First-principles data

Mg5Pd6Sn [P2/m], (001) surface, 6.6 Å film by HSE03 (remark: doubtful: it includes the strain energy of another functional's geometry) → surface formation energy 1.16 J/m2
scheelite ZrGeO₄, (101)-oriented surface, film 8.8 angstroms in thickness by HSE → surface formation energy 1.58 J/m2